Computed values

DFT (PBEsol) predicts that polar orthorhombic (Pca21) HfO2 with Y on 6.25% of the cation sites and compensating vacancies on 1.56% of the O sites ((001) film at +1% biaxial strain, one quasi-random Hf30Y2O63 cell, single domain, axis 1 the long one and 3 along the polarization as counted from fluorite) (remark: not checked against measurements) has a piezoelectric stress constant e33 of -1.54 C/m², a piezoelectric stress constant e31 of -1.84 C/m², a piezoelectric stress constant e32 of -1.43 C/m², a piezoelectric stress constant e15 of -0.34 C/m² and a piezoelectric stress constant e24 of 0.56 C/m².
rev-vdW-DF2 gives SiH2I2(a) → SiH2I(a) + I(a) on the (110) face of CsCl-prototype RuSi terminated by both Ru and Si (remark: this method missed its lab check; it probably has a faster way to split; only an estimate, as no saddle converged) a forward activation barrier from the adsorbed reactant of 0.14 eV and an energy of the activated complex relative to the reactant in the gas phase of -1.75 eV.